Calculated properties

RhPdTi₂La in Fmm2
functional: DFT-LDA
density of states within about 0.4 eV of the Fermi level: 0.915 states/eV per atom

CuNiCrS4 in I222
functional: rVV10
density of states within about 0.4 eV of the Fermi level: 0.607 states/eV per atom
highest zone-centre vibration of the computed cell: 460.2 cm⁻¹
energy of mixing from Cu2CrS4 and Ni2CrS4 in the I-42m structure: 5.712 meV/atom

Mo₃TiSe₂Te₆ in P3m1, +1% uniaxial strain parallel to [11̄00]
functional: r2SCAN+rVV10
density of states within about 0.4 eV of the Fermi level: 0.234 states/eV per atom
energy relative to the unstrained cell: 0.876 meV/atom
uniaxial stress, positive in tension: 1.143 GPa

HgZn₂Au₆Pt₃ in Cmm2
functional: HSE06 hybrid DFT
density of states within about 0.4 eV of the Fermi level: 0.245 states/eV per atom
energy of mixing from PtAu2Zn and PtAu2Hg in the P4mm structure: 13.81 meV/atom

Cu₂Ba in Cmmm
functional: SOGGA
density of states within about 0.4 eV of the Fermi level: 0.444 states/eV per atom

PtNi₅Cr₂ in I4/mmm
functional: DFT (PBEsol)
density of states within about 0.4 eV of the Fermi level: 1.215 states/eV per atom
shear modulus (Hill average): 119.2 GPa
Young's modulus (Hill average): 305.0 GPa
highest zone-centre vibration of the computed cell: 302.2 cm⁻¹
largest spin moment on one atom: 2.152 μB
Poisson's ratio (Hill average): 0.279

Mo₃TiSi₂ in Fmm2
functional: DFT (PBEsol)
density of states within about 0.4 eV of the Fermi level: 0.811 states/eV per atom
shear modulus (Hill average): 116.5 GPa
Young's modulus (Hill average): 298.8 GPa
highest zone-centre vibration of the computed cell: 473.8 cm⁻¹
energy of mixing from Ti2Si and Mo2Si in the I4/mcm structure: -35.45 meV/atom
Poisson's ratio (Hill average): 0.282

CdSiAsN in I2₁2₁2₁
functional: PBEsol+D3(BJ)
density of states within about 0.4 eV of the Fermi level: 0.087 states/eV per atom

Pt₂NiB₃ in C2/m
functional: HISS
density of states within about 0.4 eV of the Fermi level: 0.137 states/eV per atom
energy of mixing from PtB and NiB in the R-3m structure: -21.75 meV/atom

BiSn₃SbSe₆ in P312
functional: r2SCAN meta-GGA
density of states within about 0.4 eV of the Fermi level: 0.122 states/eV per atom
highest zone-centre vibration of the computed cell: 164.3 cm⁻¹

Sc3SiTeSe in Imm2
functional: WC
density of states within about 0.4 eV of the Fermi level: 0.407 states/eV per atom

PbGe₅C₂ in Pmm2
functional: GFN1-xTB (tight binding)
density of states within about 0.4 eV of the Fermi level: 0.066 states/eV per atom
highest zone-centre vibration of the computed cell: 559.5 cm⁻¹

Cu₃Au₃Ti₂ZrHf₃ in Cmm2, +2.4% uniaxial strain parallel to [001]
functional: HSE06 hybrid DFT
density of states within about 0.4 eV of the Fermi level: 0.432 states/eV per atom
energy relative to the unstrained cell: 3.525 meV/atom
uniaxial stress, positive in tension: 2.604 GPa

ordered CaHf₀.₅Zr₀.₅Sb₂ in P2/m
functional: r2SCAN meta-GGA
density of states within about 0.4 eV of the Fermi level: 0.209 states/eV per atom

W₄TaHfC₄ in P2/m
functional: SG4
density of states within about 0.4 eV of the Fermi level: 0.418 states/eV per atom
energy of mixing from HfW2C2 and TaW2C2 in the R-3m structure: -3.942 meV/atom

NbSe₂ in R3̄m
functional: v2-sregTM
density of states within about 0.4 eV of the Fermi level: 0.547 states/eV per atom

Ir6Cd3Al2Ga in Cmmm
functional: HSE06 hybrid DFT
density of states within about 0.4 eV of the Fermi level: 0.232 states/eV per atom
highest zone-centre vibration of the computed cell: 351.2 cm⁻¹

Sn2PbSi in I-42d
functional: r2SCAN+SOC
density of states within about 0.4 eV of the Fermi level: 0.086 states/eV per atom

Ga3AlN2SbP in Cm
functional: HISS
remark: doubtful: the cell isn't fully relaxed
density of states within about 0.4 eV of the Fermi level: 0.162 states/eV per atom
energy of mixing from Ga3AlN2P2 and Ga3AlN2Sb2 in the Cmm2 structure: 106.0 meV/atom

Ta₆CN₅ in P3̄1m
functional: HSE06 hybrid DFT
density of states within about 0.4 eV of the Fermi level: 0.214 states/eV per atom

Sc2InP in C2/m
functional: DFT (PBEsol)
density of states within about 0.4 eV of the Fermi level: 0.541 states/eV per atom
highest zone-centre vibration of the computed cell: 363.2 cm⁻¹

SrZn2 in Cmmm
functional: r2SCAN meta-GGA
remark: doubtful: the cell's symmetry or starting geometry may have kept it from a lower structure
density of states within about 0.4 eV of the Fermi level: 0.667 states/eV per atom
Drude plasma energy (mean over directions): 6.018 eV
resistivity times mean free path, ρλ (mean over directions): 10.45 10⁻¹⁶ Ω m²

CaMg₂BN₃ in P6₃/mmc, -1.5% equibiaxial strain in (0001)
functional: optB88-vdW
density of states within about 0.4 eV of the Fermi level: 0.199 states/eV per atom
energy relative to the unstrained cell: 3.727 meV/atom
mean in-plane stress, positive in tension: -2.814 GPa

In4NP2As in Pmm2
functional: DFT (PBEsol)
density of states within about 0.4 eV of the Fermi level: 0.048 states/eV per atom
shear modulus (Hill average): 32.05 GPa
Young's modulus (Hill average): 83.83 GPa
Poisson's ratio (Hill average): 0.308
Vickers hardness (empirical estimate): 4.840 GPa
longitudinal speed of sound in a polycrystal: 4.586 km/s